Computed values

PBE+D3(BJ) run on WSSe (R3m, no. 160), neutral S_Se, supercell size: 36 atoms finished: average outward breathing displacement of the defect's nearest neighbours = -0.010 Å, largest displacement of a host atom = 0.037 Å
r2SCAN run on In4Ga2P3As3 (P1), neutral Ga-on-As antisite (next to 3 Ga and 1 In), 24-atom cell finished: average outward breathing displacement of the defect's nearest neighbours = 0.010 Å, largest displacement of a host atom = 0.084 Å
r2SCAN run on In4P3Sb (P-43m, no. 215), neutral Va_In, supercell size: 32 atoms finished: average outward breathing displacement of the defect's nearest neighbours = -0.639 Å, largest displacement of a host atom = 2.285 Å
PBEsol run on MgZn3O4 (I-42m, no. 121), neutral Va_O, biaxially strained by +2.4% in the (001) plane, cell of 32 atoms finished: average outward breathing displacement of the defect's nearest neighbours = -0.144 Å, largest displacement of a host atom = 0.286 Å
r2SCAN run on C49 HfSi2 (Cmcm, no. 63), neutral Hf_Si (next to 6 Hf and 2 Si), supercell size: 30 atoms finished: average outward breathing displacement of the defect's nearest neighbours = 0.038 Å, largest displacement of a host atom = 0.237 Å
r2SCAN run on Re3Ir (I4/mmm), neutral Ir vacancy, 32-atom cell finished: average outward breathing displacement of the defect's nearest neighbours = -0.048 Å, largest displacement of a host atom = 0.071 Å
PBE run on BaEuSi4 (P-3m1, no. 164), neutral Va_Ba, supercell size: 24 atoms finished: average outward breathing displacement of the defect's nearest neighbours = -0.046 Å, largest displacement of a host atom = 0.048 Å
PBE run on Ga2Al3P3As2 (Cm, no. 8), neutral Va_Ga (next to 2 As and 2 P), supercell size: 30 atoms finished: average outward breathing displacement of the defect's nearest neighbours = -0.121 Å, largest displacement of a host atom = 0.208 Å
PBEsol run on α-cristobalite SiO2 (P41212), neutral Si vacancy, 24-atom cell finished: average outward breathing displacement of the defect's nearest neighbours = -0.205 Å, largest displacement of a host atom = 0.575 Å
r2SCAN run on kesterite-type Cu2ZnSnS4, neutral Va_Cu (site 2 of 2), supercell size: 32 atoms finished: average outward breathing displacement of the defect's nearest neighbours = -0.051 Å, largest displacement of a host atom = 0.076 Å
r2SCAN run on Pb3HgSeTe3 (Amm2, no. 38), neutral Pb_Se, supercell size: 32 atoms finished: average outward breathing displacement of the defect's nearest neighbours = 0.121 Å, largest displacement of a host atom = 0.272 Å
PBEsol run on Sc2BC2 (I4/mmm), neutral B-on-C antisite, under -0.75% of biaxial strain in the (001) plane, 25-atom cell finished: average outward breathing displacement of the defect's nearest neighbours = 0.122 Å, largest displacement of a host atom = 0.122 Å
PBE run on Cu5NiSn2 (Pmm2, no. 25), neutral Va_Sn (site 1 of 2), supercell size: 32 atoms finished: average outward breathing displacement of the defect's nearest neighbours = -0.079 Å, largest displacement of a host atom = 0.170 Å
r2SCAN run on Ga5InN6 (P3m1), neutral N vacancy (site 5 of 6), 48-atom cell finished: average outward breathing displacement of the defect's nearest neighbours = -0.031 Å, largest displacement of a host atom = 0.118 Å
PBE+D3(BJ) run on ZrSn4S10 (P-3m1, no. 164), neutral Va_S (site 3 of 5), supercell size: 45 atoms finished: average outward breathing displacement of the defect's nearest neighbours = 0.051 Å, largest displacement of a host atom = 0.662 Å
PBEsol run on Ta3Nb2C5 (C2/m, no. 12), neutral Va_C (site 1 of 3), supercell size: 30 atoms finished: average outward breathing displacement of the defect's nearest neighbours = 0.073 Å, largest displacement of a host atom = 0.077 Å
LDA run on Hf3Zr3C2N2 (P1, no. 1), neutral Va_Zr (next to 3 C), supercell size: 30 atoms finished: average outward breathing displacement of the defect's nearest neighbours = 0.062 Å, largest displacement of a host atom = 0.070 Å
r2SCAN+D3(BJ) run on H4CdZnO4 (P2/m, no. 10), neutral Va_O (3-fold site), supercell size: 30 atoms finished: average outward breathing displacement of the defect's nearest neighbours = -0.904 Å, largest displacement of a host atom = 1.001 Å
PBE+D3(BJ) run on Mo2Se3Te (P3m1, no. 156), neutral Va_Se (site 3 of 3), biaxially strained by -1.5% in the (0001) plane, cell of 24 atoms finished: average outward breathing displacement of the defect's nearest neighbours = -0.060 Å, largest displacement of a host atom = 0.079 Å
PBEsol run on BiSbSeTe2 (P1), neutral Sb-on-Bi antisite (next to 2 Se and 4 Te), 30-atom cell finished: average outward breathing displacement of the defect's nearest neighbours = -0.059 Å, largest displacement of a host atom = 0.101 Å
PBEsol run on SrTiGeO5 (P21/c), neutral Sr vacancy, 32-atom cell finished: average outward breathing displacement of the defect's nearest neighbours = 0.049 Å, largest displacement of a host atom = 0.324 Å
PBE+D3(BJ) run on tsumoite (BiTe), neutral Bi_Te (site 3 of 3), supercell size: 36 atoms finished: average outward breathing displacement of the defect's nearest neighbours = -0.030 Å, largest displacement of a host atom = 0.047 Å
PBE run on HfZrO4 (Cmmm, no. 65), neutral Va_Zr, supercell size: 24 atoms finished: average outward breathing displacement of the defect's nearest neighbours = 0.181 Å, largest displacement of a host atom = 0.196 Å
r2SCAN run on Al4PSbAs2 (I-4), neutral As vacancy (site 1 of 2), 32-atom cell finished: average outward breathing displacement of the defect's nearest neighbours = -0.121 Å, largest displacement of a host atom = 0.769 Å